Simulation summary

[r2SCAN on r2SCAN+rVV10 geometries] Mo(110) with half a monolayer of O adsorbed at three-fold hollows in a (2×1) pattern, Cl atom (bonded to 3 Mo of the surface) of reacted AlCl3 (split into AlCl2 (on O) and Cl (on Mo)), θ = 0.89 nm⁻² (remark: other products may be lower): atoms-in-molecules (AIM) charge on Cl in the ground state = -0.53 e, atoms-in-molecules (AIM) charge on Cl with the core vacancy present and its charge counted = -0.03 e, core-hole-induced increase in the adsorbate's Bader electron count (overestimates CT) = 0.51
[B2GP-PLYP-D3(BJ)//ωB97X-D3(BJ)] removal of one chlorine atom from an isolated TaCl(NH2) molecule to leave Ta(NH2) (remark: not checked against measurements; a ground state's spin is unsure; spin-contaminated): bond strength (BDE, 0 K) = 5.03 eV
[r2SCAN ΔSCF on r2SCAN+rVV10 geometries] hydroxylated bixbyite Y2O3(111) substrate with 3.1 × 10¹⁴ bridging OH groups/cm², C atom (in C6H6N; bonded to H and 2 C; C-C 1.38 to 1.40 Å; one of 2 alike) of the adsorbed product of the step OH* + aniline → NHPh* + H2O, θ = 0.52 nm⁻² (remark: not checked against measurements; the product may have lower forms): core-level C 1s binding-energy shift (relative to C bonded to H and 2 C in gaseous aniline, 1.39 and 1.40 Å from its heavy neighbours) = -0.91 eV, initial-state part of the C 1s shift (relative to C bonded to H and 2 C in gaseous aniline, 1.39 and 1.40 Å from its heavy neighbours) = 0.21 eV, final-state (screening) part of the C 1s shift (relative to C bonded to H and 2 C in gaseous aniline, 1.39 and 1.40 Å from its heavy neighbours) = -1.12 eV
[rev-vdW-DF2] extra Ge atom on the surface of free-standing puckered monolayer GeSe (remark: the same atoms are lower as another defect; such values missed their lab check): (+/0) charge transition level above the VBM = 0.13 eV, (+/0) charge transition level below the CBM = 1.06 eV, charge-state transition energy E(+1/0) on the absolute vacuum scale = -4.58 eV, (0/−) charge transition level above the VBM = 1.09 eV, (0/−) charge transition level below the CBM = 0.10 eV, charge-state transition energy E(0/-1) on the absolute vacuum scale = -3.63 eV
[HSE06 ΔSCF on r2SCAN+rVV10 geometries] pristine AlN (10-10) facet, C atom (in CH3; bonded to 3 H, and to Al of the surface) of reacted AlMe2Cl (split into CH3AlCl (on Al and N) and CH3 (on Al)), θ = 1.08 nm⁻² (remark: its lab check passed, but had no case like this; other products may be lower): C 1s binding energy (referenced to the vacuum level of the adsorbate-free surface, calibrated to one measured line) = 287.48 eV
[ωB97M-V//ωB97X-D3(BJ)] gaseous GaMe(NC4H8), name: methyl(pyrrolidino)gallium (remark: not checked against measurements): IP_ad = 5.93 eV
[RPBE//rev-vdW-DF2] adsorbed CH3C(CH)CH on ε-TaN(10-11) (N termination) (remark: the same calculation in rev-vdW-DF2 missed its lab check): formation energy ΔEf with respect to gaseous CH4 and H2 = 3.68 eV
[TASK on r2SCAN+rVV10 geometries] As-doped 2H-WSe2 (P63/mmc, 6.25% of Se sites substituted, 2.0×10²¹ cm⁻³), bulk layered material, ordered neutral dopants, lattice constants fixed at pristine r2SCAN+rVV10 values, SOC neglected (remark: the same calculation in HSE06 missed its lab check; the sampled k-points may miss some valleys): hole optical effective mass (undoped host, same hole concentration, jellium background) = 0.873 m₀, unscreened intraband plasma energy ħω_p of the undoped host cell charged with an equal number of holes in jellium = 1.78 eV